Q: What does RPBE//r²SCAN+rVV10 give for the etch step (*O)3SiCl + HF(g) + HF(g) → (*O)2SiClF + *OH + HF(g) (HF breaking the Si-O back bond, with a second HF as the proton's relay) on chlorine-covered α-cristobalite SiO2(101) at 4.9 Cl atoms/nm² (supercell cross-section 1.63 nm²) (remark: r2SCAN+rVV10 missed its lab check on barriers)?
A: The activation barrier (from the adsorbed state) is 1.25 eV, the transition-state energy (relative to the separated reactants) is 1.25 eV and the reverse barrier (from an intermediate) is 0.10 eV.

Q: What does r²SCAN give for an Mg atom occupying an Ru site in amorphous Ru50Zr50 (avg. over sites) (remark: this method missed its lab check; a learned potential made the glass; some hops end in hardly any well; some hops differ from the host atom's; sites were chosen for an easy hop of the host's atom)?
A: The activation energy of the vacancy hop relative to Ru's own (barrier difference less binding) is -0.21 eV.